| Compound | Symmetry | Case | Theory | Remark | Result |
|---|---|---|---|---|---|
| amorphous InGaZnO4 of low density (4.75 g/cm³) | - | In atom (neighbours O at 2.07, 2.07, 2.11 and 2.20 Å; nearest metal Ga at 3.21 Å; 2.62 Å from the defect) at an O vacancy (charge +2; the missing O was bonded to 3 In; nearest metals In at 2.4 Å, In at 2.6 Å, In at 2.9 Å, Zn at 3.1 Å and In at 4.0 Å) | LAK on r²SCAN geometries | such values missed their lab check, which had only other elements; a learned potential made the glass | ¹¹⁵In NMR quadrupolar coupling parameter C_Q 382 MHz; electric field gradient asymmetry parameter 0.70 |
| amorphous InGaZnO_x (In/Ga/Zn molar ratio 5/1/6) | - | O atom (neighbours Ga at 1.88 Å (which has 4 O), Zn at 2.00 Å (4 O), Zn at 2.01 Å (4 O), Zn at 2.18 Å (4 O)), quenched structure 1, no defects, broadening of 1 eV, energy axis shifted so the ZnO peak matches experiment | r²SCAN with half a core hole | not checked against measurements; a learned potential made the glass | O K-edge σ_abs at peak 1 of 3 1.20 Mb; maximum cross-section σ_max of O K-edge absorption peak 2 of 3 1.38 Mb; absolute height of the 3rd of 3 oxygen K-edge absorption peaks 0.55 Mb |
| Al(C2H5)(dmap) adsorbed on Al-terminated θ-CuAl2(001) | - | dmap: 1-dimethylamino-2-propoxide | rev-vdW-DF2 | this method missed its lab check | formation energy E_f with respect to solid aluminum and gaseous CH₄, H₂O, NH₃ and H₂ 2.99 eV |
| OH-terminated α-cristobalite SiO₂(101) with 4.9 single Si-OH groups per nm² | - | band of the antisymmetric C-H stretch of CH3 bonded to Si (4 modes per cell) at the reacting site after the step O-H* + SiMe2(NMe2)2 → O-SiMe2(NMe2)* + HNMe2, 1.6 nm² supercell | DFT-PBEsol | not checked against measurements; the product may have lower forms | infrared intensity per cell for polarization perpendicular to the surface 2.5 km/mol |
| unpassivated silicon (100) in the p(2×2) tilted-dimer structure | - | C atom (bonded to 3 C and N) of intact adsorbed tBuNH2, adsorbate coverage of 0.85 per nm² | HSE06 ΔSCF on r²SCAN+rVV10 geometries | - | C 1s XPS peak position on a binding-energy scale zeroed at the adsorbate-free surface's vacuum level and calibrated with one measured line 292.09 eV |
| gaseous WF6(NHMe2) | - | name: (dimethylamine)hexafluorotungsten | ωB97M-V without VV10//ωB97X-D3(BJ) | not checked against measurements | mean static electronic polarisability 12.3 Å^3 |
| an isolated pair of neutral Cr and Kr atoms | - | lowest electronic state found | scalar-relativistic r²SCAN | - | highest occupied one-electron energy level at an internuclear separation of 0.6 Å -4.45 eV; highest occupied one-electron energy level at an internuclear separation of 0.7 Å -4.39 eV; highest occupied one-electron energy level at an internuclear separation of 0.8 Å -4.56 eV; highest occupied one-electron energy level at an internuclear separation of 0.9 Å -4.54 eV; highest occupied one-electron energy level at an internuclear separation of 1 Å -4.24 eV; highest occupied one-electron energy level at an internuclear separation of 1.1 Å -4.55 eV |
| a Si vacancy near the interface of pseudomorphic Si0.5Ge0.5 on Si(001) | - | 7.7 Å into the Si0.5Ge0.5 from interface 1, at a site bonded to 2 Ge + 2 Si | DFT-HSE06 | one site in one model; shallow levels aren't counted | stable charge state at the VBM of Si₀.₅Ge₀.₅ 0.00 e; stable charge state for the Fermi level at the Si₀.₅Ge₀.₅ conduction band minimum -2 e |
| gas-phase dissociative ionization e⁻ + SnCl2(OtBu) → SnCl2⁺ + OtBu + 2 e⁻ | - | - | PBE0-D3(BJ)//ωB97X-D3(BJ) | not checked against measurements | thermochemical threshold at 0 K 11.22 eV |
| N interstitial at the asymmetric Σ75 (3 4̄ 0)/(2 1̄1 10) grain boundary in fcc Cu (misorientation 52.2°) | - | MLFF-screened site, rank 12 out of 90 counting from the most stable, areal solute concentration 1.04 atoms/nm² | PBEsol + Landauer transport | the same calculation in r2SCAN missed its lab check on pure metals' clean boundaries | increase in resistance-area product over the clean boundary 0.141 fΩ m²; specific resistance 0.337 fΩ m²; mean electron reflection probability 28.2 %; Landauer conductance per unit area 0.8389 ×10¹⁵ S/m² |
| H at the symmetric Σ9 (221)[11̄0] tilt GB in Mo (bcc) | - | interstitial dopant, areal concentration 3.36×10¹⁸ m⁻² | r²SCAN + Landauer transport | this method missed its lab check on pure metals' clean boundaries; may not be converged | increase in resistance-area product over the clean boundary 0.036 fΩ m²; specific resistance 0.930 fΩ m²; mean electron reflection probability 52.7 %; Landauer conductance per unit area 0.5667 ×10¹⁵ S/m² |
| MgO | Fm3̄m, No. 225 | Cl–vacancy pair moving on the O sublattice, path: the lowest for long-range travel, charge +3 | DFT-PBEsol | an unconfirmed saddle; not checked against measurements | migration energy barrier 2.05 eV |